According to r2SCAN meta-GGA, interstitial H in amorphous In-Ga-Zn-O with an In:Ga:Zn atomic ratio of 1:3:2 (avg. over sites) (remark: a learned potential made the glass; not checked against measurements; leaves out levels buried in the valence band, so may be too shallow; some of its traps are shallow in r2SCAN, and may ionise in a larger cell) has a filled Kohn-Sham defect level relative to the conduction band minimum (charge -1, as a hydroxyl beside two trapped electrons) of -0.62 eV.
According to r2SCAN+rVV10, tetragonal (P42/nmc) ZrO2 with Y on 12.5% of the cation sites and compensating vacancies on 3.12% of the O sites, with the dopants filling adjacent cation planes in turn, normal to the polar phase's a axis (Zr28Y4O62 periodic cell, no epitaxial constraint, relaxed lattice) has an average Bader charge of Y of 2.26 e, an average Bader charge of Zr of 2.69 e and an average Bader charge of O of -1.36 e.
At the r2SCAN-D4/SMD//B3LYP-D4 level, NH3-induced splitting of Si(OH)2F-OSi(OH)3 (SiO2 model cluster) at its Si–O bond under aqueous conditions (explicit solvation by 3 further H2O, 1 mol dm⁻³ etchant, associative mechanism as an alternative to the lowest route found) (remark: this method missed its lab check) shows a Gibbs free energy of activation ΔG‡ at 25 °C for the greatest climb from the reactants or any previously reached minimum of 99.5 kJ mol⁻¹.
According to r2SCAN + Boltzmann transport with a constant mean free path, P1 Pt5 Zn1 (space group P4/mmm, no. 123) (crystal structure from r2SCAN) (remark: this method missed its lab check) has an apparent charge-carrier density from the modulus of the mean Hall constant at 295 K of 1.49 ×10²² cm⁻³ and a Hall mobility at 295 K normalized to a 1 nm mean free path of 2.82 cm² V⁻¹ s⁻¹.
At the r2SCAN ΔSCF on r2SCAN+rVV10 geometries level, a C atom (bonded to 2 C and N) of intact adsorbed aniline on clean TiN(100) surface (coverage = 0.86/nm2) (remark: not checked against measurements) shows a core-level C 1s binding-energy shift (relative to C bonded to N and 2 C in gaseous aniline, after adding the adsorbate-free surface's work function) of -2.45 eV, an initial-state part of the C 1s shift (relative to C bonded to N and 2 C in gaseous aniline, after adding the adsorbate-free surface's work function) of 0.88 eV and a final-state (screening) part of the C 1s shift (relative to C bonded to N and 2 C in gaseous aniline, after adding the adsorbate-free surface's work function) of -3.33 eV.
According to HSE06 + Boltzmann transport with a constant mean free path, Al1 Au1 Y1 (space group Pnma, no. 62) (r²SCAN meta-GGA geometry, axes labelled c, a, b from longest to shortest) (remark: the same calculation in r2SCAN missed its lab check; a component's sign depends on the scattering that is assumed; so anisotropic that a polycrystal's value can lie far from the mean) has an ordinary low-field Hall coefficient RH for B ∥ a at 295 K (negative for electrons) of 5.45 ×10⁻¹⁰ m³/C, a 295 K ordinary Hall coeff. (low field, B along b, − for electrons, + for holes) of -2.92 ×10⁻¹⁰ m³/C, a RH (ordinary, B → 0, B ∥ c, T = 295 K, negative if electron-like) of 2.44 ×10⁻¹⁰ m³/C and a low-field ordinary Hall constant at 295 K, averaged over field directions (positive if hole-like) of 1.66 ×10⁻¹⁰ m³/C.
At the ωB97M-V/SMD//B3LYP-D4 level, the aqueous cleavage of the P-O bond of PO(OH)2-OPO(OH)2 (a cluster model of phosphosilicate glass) by water (helped by H3PO4) (3 more waters included explicitly, 1 mol dm⁻³ etchant, proceeds directly with no adduct) (remark: this method missed its lab check) shows a Gibbs free energy of activation ΔG‡ at 25 °C for the greatest climb from the reactants or any previously reached minimum of 114.3 kJ mol⁻¹, a log10(k_Eyring/s⁻¹) per bond at 25 °C with 1 mol/L etchant of -7.2 and a log10 of the bimolecular Eyring rate constant per bond (L mol⁻¹ s⁻¹, 25 °C, dilute limit) of -0.7.
According to transition-state theory on r2SCAN+rVV10, a single O atom adsorbed on graphene (remark: this method missed its lab check on barriers) has a hopping rate per path in the easiest direction at 25 °C of 0.95 s⁻¹, a hopping rate per path in the easiest direction at 100 °C of 530 s⁻¹, a hopping rate per path in the easiest direction at 250 °C of 740000 s⁻¹ and a hopping rate per path in the easiest direction at 400 °C of 4.2e+07 s⁻¹.
According to scalar-relativistic LDA, an isolated pair of neutral Be and Hf atoms (lowest electronic state found, classical scattering by the repulsive part of the potential, by centre-of-mass energy) (remark: not checked against measurements) has a momentum-transport cross section for collisions at 100 eV of 2.31 Å², a momentum-transport cross section for collisions at 300 eV of 1.30 Å², a momentum-transport cross section for collisions at 1000 eV of 0.608 Å² and a momentum-transport cross section for collisions at 3000 eV of 0.269 Å².
At the detailed balance with unit sticking on r2SCAN+rVV10//rev-vdW-DF2 level, cyclo-C(CH2CH3)CH2CH2CH2CH adsorbed on Ru(10-11) (remark: the same calculation in rev-vdW-DF2 missed its lab check on binding energies) shows a common logarithm of the desorption rate coefficient k_des in s⁻¹ at 200 °C of -3.9, a common logarithm of the desorption rate coefficient k_des in s⁻¹ at 300 °C of -0.1 and a common logarithm of the desorption rate coefficient k_des in s⁻¹ at 400 °C of 2.6.
At the r2SCAN+rVV10 level, the reaction Hf(NEtMe)4 → C12H31HfN4* + H* (by C-H scission; Hf(NEtMe)4 = tetrakis(ethylmethylamido)hafnium) at a full inhibitor layer of pyridine (bound by pyridine → C5H4N* + ½ H2; 4.7 per nm²) on clean W(110) (1.48 nm² supercell) (remark: not checked against measurements; an unconfirmed saddle; the inhibitors move aside, over an unknown barrier) shows an apparent barrier (transition state vs. separated reactants) of 1.41 eV, a ΔE‡ (from the adsorbed state) of 2.15 eV and a ΔETS, inhibited minus uninhibited surface, each at its best site of 4.82 eV.
At the DD-RSH-CAM level, As on O's site in alpha-quartz GeO2 (space group P3121) shows a shortest As–O bond length, q = +5 of 1.85 Å, a distance of the As atom from the lattice site, charge +5 of 1.82 Å, a shortest As–O bond length, q = +4 of 1.85 Å, a distance of the As atom from the lattice site, charge +4 of 1.85 Å, a shortest As–O bond length, q = +3 of 1.68 Å and a distance of the As atom from the lattice site, charge +3 of 1.64 Å.
At the DFT-LDA level, La-doped wurtzite GaN with La on 33.3% of cation sites ((0001) epitaxial film, -3% biaxial strain, alloy modeled by one Ga32La16N48 SQS) (remark: the same calculation in r2SCAN+rVV10 missed its lab check) shows a high-frequency dielectric constant perpendicular to the c axis of 7.54 and an ε∞ (E ∥ c) of 7.74.
At the scalar-relativistic PBE0 level, an isolated system of one neutral potassium atom and one neutral lutetium atom (zero of energy at infinitely separated atoms, lowest electronic state obtained) (remark: not checked against measurements) shows an E_int at R = 1.3 Å of 44.37 eV, an E_int at R = 1.4 Å of 31.27 eV, an E_int at R = 1.5 Å of 22.22 eV, an E_int at R = 1.6 Å of 15.93 eV, an E_int at R = 1.8 Å of 8.356 eV and an E_int at R = 2 Å of 4.523 eV.
According to rev-vdW-DF2, an adlayer of atomic Pt on Pt(111) (1.29 nm² cell) (remark: not checked against measurements; at best metastable in rev-vdW-DF2; lies above a mixture of thinner and denser layers in rev-vdW-DF2) has an average formation energy per adsorbate at a coverage of 15.5 nm⁻², relative to bulk Pt of 0.09 eV.
According to DFT (PBEsol), Gd-doped monoclinic ZrO2 (P21/c) with Gd on 6.25% of cation sites and charge-compensating vacancies on 1.56% of O sites (on a (111) polar-phase template at +3% epitaxial strain, in its own energetically favored orientation, one Zr30Gd2O63 quasirandom configuration) (remark: not checked against measurements) has a shortest pseudocubic lattice parameter of 5.023 Å, a second-longest pseudocubic lattice parameter of 5.172 Å and a maximum pseudocubic lattice parameter of 5.364 Å.
According to LAK + Boltzmann transport with a constant mean free path, Ca2 In1 N1 (space group Cmcm, no. 63) (after r2SCAN structural relaxation, unit cell with a < c < b) (remark: the same calculation in r2SCAN missed its lab check; so anisotropic that a polycrystal's value can lie far from the mean; numerically unsure, as it hardly conducts in one direction) has an apparent charge-carrier density from the modulus of the mean Hall constant at 295 K of 0.481 ×10²² cm⁻³.
At the RPBE//rev-vdW-DF2 level, NH3 on Ni-terminated δ-Ni2Si(100), indexed with b < a < c (remark: the same calculation in rev-vdW-DF2 missed its lab check on binding energies) shows a harmonic free energy of adsorption at 10 Pa and 200 °C of 0.29 eV, a harmonic free energy of adsorption at 10 Pa and 300 °C of 0.51 eV and a harmonic free energy of adsorption at 10 Pa and 400 °C of 0.72 eV.
According to harmonic transition-state theory on RPBE//rev-vdW-DF2, the elementary reaction chain-C6* → CCCC* + C2* on NiAl(110) (Al/Ni termination) (chain-C6: a chain of bare carbon atoms) has a log10 of the forward rate constant in s⁻¹ at 200 °C of -4.4, a log10 of the forward rate constant in s⁻¹ at 300 °C of -1.6, a log10 of the forward rate constant in s⁻¹ at 400 °C of 0.3 and a log10 of the site-normalized backward rate constant in s⁻¹ at unit coverages, 300 °C of 3.6.
At the r2SCAN meta-GGA level, an O atom (neighbours Ga at 1.86 Å (which has 3 O), Zn at 1.93 Å (4 O), In at 2.06 Å (5 O); 3.09 Å from the defect) at an O vacancy (charge +1; the missing O was bonded to 2 Ga and 1 Zn; nearest metals Zn at 1.8 Å, Ga at 1.9 Å, Ga at 2.3 Å, Ga at 2.9 Å and Ga at 3.6 Å) in amorphous phase of In-Ga-Zn-O with 1:2:1 cation stoichiometry (remark: a learned potential made the glass; this form is never the stable one in HSE06) shows a s-orbital spin population in the atom's PAW sphere of 0.006 electrons and a p contribution to the atom's net spin in its projector augmented-wave (PAW) sphere of 0.051 electrons.
At the r2SCAN + a Boltzmann size-effect model level, Cu1 Mg1 Sn1 (space group F-43m, no. 216) ((111)-oriented single crystal, current direction [10-1], completely diffuse boundary scattering at the surfaces) (remark: not checked against measurements; its bulk resistivity comes from a calculation that missed its lab check) shows a resistivity of a 5 nm wide square wire at 295 K of 28.7 μΩ cm, a resistivity of a 10 nm wide square wire at 295 K of 17.1 μΩ cm and a resistivity of a 20 nm wide square wire at 295 K of 11.2 μΩ cm.
At the PBE0-D3(BJ) level, the gas-phase reaction Zn(nPr)2 → Zn(nPr) + nPr shows an interatomic distance from zinc to the carbon atom of the leaving ligand in the reactant of 1.944 Å, a total WMBO to the leaving ligand of 0.54, a relaxed force constant of the breaking bond of 214 N/m, a q_Bader(leaving ligand) in the reactant of -0.40 e and a ΔE_elec for dissociation into unrelaxed fragments of 322 kJ mol⁻¹.
At the B3LYP-D4/C-PCM with no outer waters level, aqueous [BiF(H2O)7]²⁺ (dodecahedral, singlet) shows an internuclear distance between the most positively charged H and the O bonded to it of 0.972 Å, a zero-point energy of 441.9 kJ mol⁻¹ and a co-ordination number of the bismuth centre of 8.
According to r2SCAN+rVV10, tricarbonyl(1,3-cyclohexadiene)ruthenium adsorbed on bare α-MoO3(010) (molecular adsorbate, areal density 0.77 nm⁻²) (remark: the gap nearly closes, so it's sensitive to the cell and method) has a shortest nonbonded O···Mo distance between adsorbate O and surface Mo of 3.62 Å and a largest-magnitude change in Ru-C bond length on adsorption (signed) of 0.026 Å.